Compound & Case & Functional & Remark & Result \\
\hline
beta-Ga2O3 & nitrogen-for-oxygen substitution complexed with a nitrogen-for-oxygen substitution (N_{O}–N_{O}), charge 0, at a 3-fold site of O, C2h symmetry, atom: the other of the defect's two N, with 1 N and 3 Ga as neighbours & PBEsol at r²SCAN's lattice & - & ωE (stiffest axis, all other atoms clamped) 651 cm^-1 \\
Co at the (10-11)[1-210] symmetric tilt grain boundary in hcp Ru & one solute atom per 0.66 nm² & RPBE & only its sign in r2SCAN was checked against measurements & change in Griffith work of interfacial separation per solute atom (Rice-Wang, negative if embrittling), solute at the energetically preferred site on either fracture surface 0.04 eV \\
reaction Rh(cod)(Cp)* → Rh(cyclo[CCHCHCHCH])(cod)* + H* on Rh(111) precovered with 5.1 O per nm² & 1.57 nm² cell, cod: 1,5-cyclooctadiene & harmonic transition-state theory on RPBE//rev-vdW-DF2 & the barrier may be too high, as the path starts above the reactants' lowest state; may be too fast, as any rise to the separated fragments isn't counted; the reactant is unbound in this method, so this means little & lg(k_fwd/s⁻¹) at 200 °C 6.4; lg(k_fwd/s⁻¹) at 300 °C 7.6; lg(k_fwd/s⁻¹) at 400 °C 8.4 \\
InGaZnO4 (amorphous, low density, 5.53 g/cm³) & O atom (of a hydroxyl; neighbours Ga at 1.92 Å (which has 5 O), Zn at 2.09 Å (4 O), Zn at 2.13 Å (4 O); H at 0.979 Å; 0.98 Å from the defect) at interstitial H (charge +1; as a hydroxyl; nearest metals Zn at 2.4 Å, Zn at 2.4 Å, Zn at 2.4 Å, Ga at 2.4 Å and In at 2.7 Å) & LAK on r²SCAN geometries & such values missed their lab check; a learned potential made the glass & nuclear quadrupole coupling constant C_Q of ¹⁷O -6.53 MHz; quadrupolar asymmetry parameter ηQ 0.50 \\